Computed values

Formula, Symmetry, System, Method, Remark, Result
Al5W, P6322, "Al vacancy, the 6g Al site", PBEsol + dilute-defect thermodynamics, not checked against measurements, low-temperature effective formation energy at exact stoichiometry 1.54 eV
rhombohedral ZnInGaO₄ (indium gallium zinc oxide), R3m, "vacant O lattice site, ordered structure, O site coordinated by 1 Zn and 3 In, +2 charge state, electron-phonon scattering neglected, defect concentration 1×10²⁰ cm⁻³, T = 300 K, RTA", HSE06 (partly with r²SCAN force constants) + T-matrix and Boltzmann transport, "the same calculation in r2SCAN missed its lab check on dopants that give free carriers; the defect's scattering is probably a little low; the real, disordered material conducts heat much less well; a lower structure may have been missed; this charge state may not be the stable one", ν at 50% cumulative κ_L 1.5 THz; phonon mean free path ℓ at which the normalised accumulated κ is 50% 220 nm
quartz (silica), P3₂21, "As(O) defect, total magnetic moment 0 μB for q = +3 and 1 μB for q = +2", DD-r²SCAN, it has rearranged away from the named sites; an unsure charge correction; a lower state was found, "generalized coordinate change ΔQ, charge states +3/+2 6.51 amu^½ Å; maximum displacement of any atom between the q = +3 and q = +2 geometries 0.61 Å"
clean Si-Co-Si trilayer-terminated CoSi₂(111), -, "surface Si atom (bonded to 3 Co and 3 Si, and to C of the adsorbate; level with the adsorbate-free surface's top heavy atom) beside intact adsorbed CH2, coverage = 0.91/nm2", r²SCAN+rVV10, -, length of the shortest silicon–cobalt bond 2.26 Å; distance from Si to its farthest bonded Co neighbor 2.34 Å; length of the shortest silicon–silicon bond 2.59 Å; max. Si-Si bond distance 2.61 Å; surface–adsorbate Si–C bond length 1.83 Å
Al(N(CH₃)₂)2F/RhAl(110) (Al/Rh termination), -, -, detailed balance with unit sticking on RPBE//rev-vdW-DF2, the same calculation in rev-vdW-DF2 missed its lab check on binding energies, log10 k_des(200 °C) in s⁻¹ 7.7; log10 k_des(300 °C) in s⁻¹ 9.8; log10 k_des(400 °C) in s⁻¹ 11.2
single N_Ru defect in the first atomic layer of Al/Ru-terminated RuAl(110), -, optimized geometry has N off its nominal site, rev-vdW-DF2, this method missed its lab check on pure metals, E_form(N_Ru) with respect to NH₃(g) − 3/2 H₂(g) and solid Ru 0.86 eV; energy of the impurity at this site relative to the same kind of site 4.2 Å deep (negative means more stable here) -1.74 eV
"surface-bound CH₃CHCH₂ on (001)-oriented, Mo/N-terminated beta-phase Mo₂N", -, -, rev-vdW-DF2, this method missed its lab check, binding energy to the surface (negative if bound) -1.52 eV; formation energy with CH₄(g) and H₂(g) as reference states 1.31 eV
AlClI₂ on Al-terminated θ-CuAl₂(001), -, -, rev-vdW-DF2, -, shortest adsorbate-surface Al-Al bond length 2.55 Å; minimum bond length from adsorbed-species iodine to surface aluminum 2.79 Å; r(Al–Cl) within the adsorbate 2.13 Å; longest Al-I bond length in the adsorbate 2.74 Å
bare Cu(111), -, "reaction RuCp2 → Ru(C5H5)* + C5H5* (RuCp2 = bis(cyclopentadienyl)ruthenium), 0.88 nm² cell", r²SCAN+rVV10, the saddle may be that of another motion, transition-state Bader charge of the reacting Cu atom 0.09 e; transition-state Bader charge of the reacting Ru atom 0.61 e
gaseous Al(OSiH2OSiH2OSiH2OSiH2OCH(CH3)2)(CH3)2, -, -, ωB97X-D3(BJ), -, dipole moment μ 4.91 D
substitutional N on the O site in amorphous In-Ga-O (In:Ga = 1:5), -, "on a threefold-coordinated O site with Ga neighbors at 1.83, 1.95 and 1.95 Å in the pristine host", HSE, "a learned potential made the glass; not checked against measurements, and a related check on crystals missed; one site in one model", (-/+) CTL above the VBM 2.37 eV
pristine Ir(111), -, "N atom (bonded to N, and to Ir of the surface) of intact adsorbed N2O, coverage = 0.98/nm2", PBEsol ΔSCF on r²SCAN+rVV10 geometries, "not checked against measurements; at best metastable, as a reacted form is lower", "ΔE_B(N 1s) vs. N bonded to N in N₂O(g), Φ of the adsorbate-free surface added -5.22 eV"
substitutional Cu on Ni sites at the (011) twin boundary of MnP-type NiSi, -, "energetically preferred site, 0.66 nm² of boundary area per solute atom", r²SCAN, -, d_min(Cu-Si) at the Cu solute 2.38 Å; d_min(Cu-Ni) at the Cu solute 2.57 Å; q_Bader of the Cu solute -0.12 e; volume of the Voronoi polyhedron around the Cu solute 12.7 Å³
aqueous species Bi(OH)(H₂O)₅²⁺, -, "pentagonal pyramidal, singlet", ωB97M-V/SMD//B3LYP-D4 with 12 explicit outer waters, -, average total IAO charge on the outer-sphere water molecules 0.49 e
zirconium–indium neutral-atom pair in isolation, -, "most stable electronic state found, E = 0 for the dissociated atoms", scalar-relativistic PBE0, not checked against measurements, V(r = 0.3 Å) 11459.9 eV; V(r = 0.35 Å) 7877.0 eV; V(r = 0.4 Å) 5439.1 eV; V(r = 0.45 Å) 3858.4 eV; V(r = 0.5 Å) 2834.9 eV; V(r = 0.6 Å) 1635.3 eV
SiCl adsorbed on Si/Ti-terminated Ti5Si3(0001), -, -, rev-vdW-DF2, the program warned about an electronic state, "net charge of the adsorbed species by Bader analysis -0.76 e; work-function difference between the surface with and without the adsorbate, one adsorbate per 1.44 nm² 0.06 eV; largest harmonic frequency of the adsorbed species 447 cm-1"
isolated Ag atom on suspended pristine graphene, -, -, rev-vdW-DF2 on r²SCAN+rVV10 geometries, not checked against measurements, out-of-plane migration barrier through the layer from the landing site 10.77 eV
gas-phase reaction TaH3Cp2 → TaH2Cp2 + H, -, -, a collision-limit estimate on PBE0-D3(BJ) with Lindemann falloff, not checked against measurements, log10 of the upper-bound first-order rate constant (s⁻¹) at 300 °C under 100 Pa of N₂ -6.6
gas-phase ion-pair formation e⁻ + P(tBu) → P⁻ + tBu⁺ + e⁻, -, -, PBE0-D3(BJ)//ωB97X-D3(BJ), not checked against measurements, minimum energy thermochemically required for the reaction at 0 K 8.37 eV
Al(CH3CH(CH2)CH3)2(N(CH3)2) adsorbed on Al-terminated Al3Ti(110), -, -, optB88-vdW//rev-vdW-DF2, the same calculation in rev-vdW-DF2 missed its lab check, "binding energy to the surface (negative if bound) -1.96 eV; formation energy ΔE_f with respect to solid aluminum and gaseous CH₄, NH₃ and H₂ 4.50 eV"
prereaction complex for gas-phase formation of Ta(NH₂NH)Cl₄ and HCl from TaCl₅ and N₂H₄ by protonolysis, -, total electron spin 0, ωB97X-D3(BJ), -, r(H–Cl) for the bond made in the reaction 2.61 Å; Mayer bond order of the H–Cl bond formed in the reaction 0.03
AlN (aluminum nitride), -, Zn(Al) defect, HSE, a lower state may be missing; not checked against measurements, zero-phonon line for electron capture in charge state 0 4.69 eV; reorganization energy for electron capture by the q = 0 defect 0.64 eV; average phonon energy for electron capture in charge state 0 74 meV; lower bound on the HR factor for electron capture at charge 0 8.6; classical barrier height E_b for radiationless electron capture at defect charge 0 6.44 eV; luminescence band maximum for radiative capture of an electron by the defect with charge 0 4.05 eV
amorphous In-Ga-Zn oxide (In:Ga:Zn = 2:1:2), -, "O atom (bonded to 1 In, 1 Ga and 2 Zn; 3.52 Å from the defect) at an O vacancy (charge 0; the missing O was bonded to 2 In and 2 Zn; nearest metals Zn at 1.6 Å, Zn at 1.7 Å, In at 1.9 Å, In at 2.6 Å and Ga at 3.4 Å)", HSE06 on r²SCAN geometries, such values missed their lab check; a learned potential made the glass, ¹⁷O C_Q 1.87 MHz
A-lanthanum oxide, -, "Si(La)–V(O) pair, most favourable atomic arrangement for each defect charge", HSE, not checked against measurements, "lowest principal elastic dipole moment at charge +3 and E_F = E_v (positive sign: defect expands the lattice) -11.1 eV; elastic dipole tensor, middle principal component, q = +3, E_F at VBM, positive if the defect expands the lattice -5.6 eV; largest principal value of the elastic dipole tensor in charge state +3 with the Fermi level at the VBM (positive for lattice expansion) 8.7 eV"
"NH₃ on Si(100)(2×1) with a single OH and a single H on each dimer, the OH groups aligned on one side of the row", -, 0.85 intact molecules per nm², r²SCAN+rVV10, not checked against measurements, ΔE_ads (negative means binding) -0.72 eV
hydroxyl-covered monoclinic HfO₂(1̄11) with OH densities of 2.3 nm⁻² (terminal) and 2.3 nm⁻² (bridging), -, "surface O atom (bonded to 2 Hf, and to Hf of the adsorbate; 0.6 Å below the adsorbate-free surface's top heavy atom; one of 2 alike) beside the adsorbed product of the step O-H* + (O)2Hf(C5H5)(NMe2)* → (O)3Hf(C5H5)* + HNMe2 (earlier: HfCp(NMe2)3 binds at O-H and loses NMe2 as HNMe2, then the grafted group loses NMe2 as HNMe2 to another O-H), coverage = 0.76/nm2", r²SCAN on r²SCAN+rVV10 geometries, the product may have lower forms, "O Bader charge (ground state) -1.29 e; Bader charge on O in the core-hole state, including the charge of the hole -0.78 e; range of initial-state O 1s core-level shifts among like atoms (max − min) 0.20 eV"
TiSi2, Cmcm, W on Ti's site, r²SCAN, -, "relaxation volume in a 216-site supercell -1.5 Å³; shortest defect–Si distance 2.59 Å; off-centre displacement of the W defect atom from its site 0.07 Å; Q_Bader(W), defect atom 0.27 e"
gaseous tBuCHO, -, "name: 2,2-dimethylpropanal", PBE0-D3(BJ)//ωB97X-D3(BJ), -, vertical ionisation energy (VIE) 9.47 eV; adiabatic ionization energy 9.19 eV
"O vacancy with one H inside, in amorphous InGaO (cation ratio In:Ga = 1:1)", -, "E_F = E_CBM, μ referenced to ½O₂ and ½H₂", HISS, a learned potential made the glass; not checked against measurements, site-to-site variation (standard deviation) of ΔH_f for the defect with charge +1 0.46 eV
2H-MoTe2, P63/mmc, Sb on Mo's site, DD-RSH-CAM, this method missed its lab check on levels, zero-phonon line for electron capture in charge state 0 0.65 eV
T-phase (P4mm) BaTiO₃ (001) layer between two grounded Pt (001) contacts, -, "17 cation planes thick, ending in BaO, fcc Pt strained to fit the film, abrupt single-domain model, at the interface that the polarization points away from", r²SCAN+rVV10, not checked against measurements, interlayer spacing between the last cation layer of the film and the first electrode layer 2.67 Å; interface-plane rumpling on the electrode side 0.45 Å; total Bader charge in the interface-side half of the electrode slab 0.00 e/nm²; mean Bader charge on the outermost oxygen atoms of the film -1.18 e; maximum height of the film's O atoms above its outermost cation plane 0.35 Å
a-Al₂O₃ with a surface OH coverage of 7.2 per nm², -, "reaction [C3H7O]* + MoO2Cl2 → Cl* + [C3H7O]MoO2Cl at a full inhibitor layer of isopropanol (bound by iPrOH + OH* → C3H7O* + H2O; 3.6 per nm²), less one molecule per cell,, 1.11 nm² supercell, gas pressure 10 Pa", transition-state theory on HSE06-D3(BJ)//r²SCAN+rVV10, not checked against measurements; an unconfirmed saddle; one patch of a glass that a learned potential made; the slab has a lower form; with estimated vibrations, "log10(r_net / s⁻¹) per site at 250 °C, competing reactions neglected 2.9; log10(r_net / s⁻¹) per site at 400 °C, competing reactions neglected 2.1; log10(r_net / s⁻¹) per site at 550 °C, competing reactions neglected 1.6"